First-principles data

Within r2SCAN+rVV10, the reaction Br* + H* → HBr(g) (recombinative desorption) at neighbouring atoms of two dimers in one row (Si-Br and Si-H) on H/Si(001)-(2×1), H-covered everywhere but the reaction site (2.36 nm² cell) (remark: not checked against measurements) is found to have an energy of reaction to the separated products of 3.23 eV, a ΔE_rxn (adsorbed products, before desorption) of 2.91 eV and a product desorption energy of 0.33 eV.
The reaction Zr-O + HCl → Zr-Cl + H-O of one molecule with one Zr-O bond in ZrO2 with an amorphous structure (at one 2.02 Å bond picked as typical, with the attacked Zr bonded to 7 O, and the leaving O to 3 Zr at angles of 107° and 145° to the bond) was studied in r2SCAN+rVV10 (remark: this method missed its lab check on reaction energies; a learned potential made the glass; other bonds change too; the search is unsure in glasses with a metal; the molecule falls apart with no barrier; the attacked bond doesn't fully break), where its ΔE_r with respect to the isolated gas molecule and the empty glass host (exothermic if < 0) equals 0.96 eV.
the bond scission of adsorbed CCHCH2CCCH2CH2CHO that gives CCHCH2CCCH2CH2CO* and H* on ruthenium (0001) was studied in r2SCAN+rVV10//rev-vdW-DF2 (remark: not checked against measurements), where its ΔE of reaction with adsorbates at infinite separation equals -0.54 eV.
The reaction Si (adatom) + Al (top layer) → Si (top layer) + Al (adatom) (an adatom's exchange into the top layer) on clean (110) face of AlAs (1.36 nm² cell) was studied in RPBE//r2SCAN+rVV10 (remark: not checked against measurements), where its energy of reaction equals -0.12 eV.
Within r2SCAN+rVV10, the reaction H* + H* → H2(g) (recombinative desorption) at the two atoms of one dimer (Ge-H and Sn-H) on Cl/Ge(001)-(2×1), Cl-covered everywhere but the reaction site (2.56 nm² cell) (remark: not checked against measurements; the surface rearranged as it relaxed) is found to have an energy of reaction to the separated products of 0.99 eV, a ΔE_rxn (adsorbed products, before desorption) of 0.87 eV and a product desorption energy of 0.12 eV.
Within RPBE//rev-vdW-DF2, the reaction CH3CCHCCH* + O* → CH2CCHCCH* + OH* on the Mo(321) surface (remark: not checked against measurements) is found to have a ΔE of reaction with adsorbates at infinite separation of 0.54 eV.
The reaction O-H* + O-SiH(NMe2)2* → (O)2SiH(NMe2)* + HNMe2 (later ligand exchange; following O-H* + SiH(NMe2)3 → O-SiH(NMe2)2* + HNMe2; the grafted Si is bonded to one O of the surface) on amorphous SiO2 surface bearing 4.1 OH groups per nm² (1.45 nm² cell) was studied in r2SCAN+rVV10 (remark: not checked against measurements; one patch of a glass that a learned potential made), where its energy of reaction to the separated products equals 0.28 eV, its ΔE_rxn (adsorbed products, before desorption) equals -0.12 eV and its product desorption energy equals 0.40 eV.
Within HSE06-D3(BJ)//r2SCAN+rVV10, the reaction H* + H* → H2(g) (recombinative desorption) at two neighbouring top atoms (Ga-H and Ga-H) on H-covered GaN(0001), strained by +1.5% in its plane (H on three top atoms in four, 1.08 nm² cell) (remark: not checked against measurements) is found to have an energy of reaction to the separated products of 2.54 eV, a ΔE_rxn (adsorbed products, before desorption) of 2.31 eV and a product desorption energy of 0.23 eV.
the reaction MoO2(NH2)Cl* → MoO2Cl* + NH2* on Mo/N-terminated β-Mo2N(001) was studied in r2SCAN+rVV10//rev-vdW-DF2 (remark: this method puts whole depositions too far uphill), where its ΔE of reaction with adsorbates at infinite separation equals 0.88 eV.
the reaction TaBr4* → TaBr3* + Br* on Al-terminated Al3Ta(110) was studied in RPBE//rev-vdW-DF2 (remark: this method puts whole depositions too far uphill), where its ΔE of reaction with adsorbates at infinite separation equals -0.23 eV.
Within r2SCAN+rVV10//rev-vdW-DF2, the reaction CCHCC(C)O* → CCHC* + CCO* on Ir(211) (remark: not checked against measurements) is found to have a ΔE of reaction with adsorbates at infinite separation of -0.46 eV.
the splitting of surface-bound Al(CH3) into one aluminum adatom and adsorbed CH3 on the (111) face of copper was studied in rev-vdW-DF2 (remark: this method puts whole depositions too far uphill), where its ΔE of reaction with adsorbates at infinite separation equals 1.15 eV.